DFT results

compound	space group	case	theory	remark	defect formation energy [eV]
intermetallic YbCu4Cd	F-43m, cubic	Cu(Cd) (q = 0), pure-element reservoirs, 24-atom supercell	PET-OMat-S (machine-learned potential)	-	0.53
CoPtNi2Al4	I4/mmm	neutral Al vacancy, 32-atom cell, from the pure elements	DFT-PBEsol	-	2.23
Cd7Se5Te2	R3m	neutral Cd-on-Te antisite (site 2 of 2), 42-atom cell, from the pure elements	DFT-PBEsol	-	2.50
Ta4NbV3C4	P3m1	neutral C vacancy (next to 3 Nb and 3 Ta), 48-atom cell, from the pure elements	DFT-PBEsol	-	3.02
W2SSe3	P3m1, trigonal	Se(S) (q = 0) (site 2 of 2), pure-element reservoirs, 48-atom supercell	DFT-HSE06	doubtful: it includes the strain energy of another functional's geometry	0.34
Zn5MgS5Te	P3m1, trigonal	S(Te) (q = 0), pure-element reservoirs, 48-atom supercell	AM05	doubtful: it includes the strain energy of another functional's geometry	-1.00
Sc4AsSb2Bi	P2/m	neutral Sb vacancy (site 2 of 2), 32-atom cell, from the pure elements	PET-OMAD-S (machine-learned potential)	-	3.05
VPd5As	P4/mmm	neutral As vacancy, 28-atom cell, from the pure elements	SevenNet-l3i5 (machine-learned potential)	-	2.32
barium palladium aluminum boride Ba2Pd6AlB	C2/m, monoclinic	Vac(Ba) (q = 0), pure-element reservoirs, 30-atom supercell	DFT-HSE06	doubtful: it includes the strain energy of another functional's geometry	3.02
MnLaSbO6	P312, trigonal	Sb(i) (q = 0), pure-element reservoirs, 27-atom supercell	DFT-r2SCAN	doubtful: it includes the strain energy of another functional's geometry	3.79
intermetallic Ta3W4	I4/mmm, tetragonal	Vac(Ta) (q = 0) (14-fold site), Ta-rich environment, 35 atoms per supercell	r²SCAN+SOC	doubtful: it includes the strain energy of another functional's geometry	4.40
NaAuSe2	P21/c	neutral Au vacancy, 32-atom cell, from the pure elements	DFT-r2SCAN	-	2.02
intermetallic ScNbRuRh	F-43m, cubic	Sc(Rh) (q = 0), pure-element reservoirs, 32-atom supercell	PET-OMat-S (machine-learned potential)	-	1.53
yttrium scandium indium nitride Y2Sc4InN7	Imm2, orthorhombic	Vac(N) (q = 0) (site 2 of 7), pure-element reservoirs, 28-atom supercell	r²SCAN+SOC	doubtful: it includes the strain energy of another functional's geometry	2.72
cubic perovskite CaCsH3	-	Li(i) (q = 0), pure-element reservoirs, 40-atom supercell	r²SCAN+D4	doubtful: it includes the strain energy of another functional's geometry	1.21
zirconium tin nitride Zr5Sn3N	P63/mcm, hexagonal	Vac(Zr) (q = 0) (8-fold site), pure-element reservoirs, 36-atom supercell	PET-OMat-S (machine-learned potential)	-	1.59